Within HSE06 ΔSCF on r²SCAN+rVV10 geometries, a surface Hf atom (bonded to 4 F and O, and to 2 N of the adsorbate; 0.1 Å below the adsorbate-free surface's top heavy atom) beside intact adsorbed SiMe2(NMe2)2 on fluorinated monoclinic HfO2(-111), with 18.3 F per nm² (coverage 0.76 per nm²) (remark: its lab check passed, but had no case like this; the surface is metastable, as it has a lower form; its calibration, in a metal, may not carry over; a bond of the surface opens; less sure for a transition metal in a compound) is found to have a binding energy E_b of the hafnium 4f7/2 level with respect to the vacuum level of the surface without adsorbates (calibrated to one measured line) of 25.05 eV.